Simulation summary

Task: estimate the LDA result for Sn₃SiGe₂ (Imm2, #44) ((001) in-plane biaxial strain of -1%).
Answer: elastic strain energy 1.718 meV per atom and mean biaxial stress (tension positive) -1.048 GPa

Q: What does PET-OMAD-S (machine-learned potential) give for Ag₂Cu₂Al (R3m, #160) ((0001) in-plane biaxial strain of -0.8%)?
A: The elastic strain energy is 0.961 meV per atom and the mean biaxial stress (tension positive) is -1.377 GPa.